{"compound": "the gas-phase protolysis SiH2I2 + CH3CH2OH → SiH2IOCH2CH3 + HI", "method": "ωB97X-D3(BJ)", "Si–I bond distance (reacting bond, first reactant) [Å]": 2.41, "Mayer bond index for the Si-I bond that reacts in the first reactant": 1.18, "q_Hirshfeld(Si) in the first reactant [e]": 0.24, "H–O interatomic distance for the bond undergoing reaction in the second reactant [Å]": 0.96, "second-reactant Mayer bond order for the H–O bond that undergoes reaction": 0.98}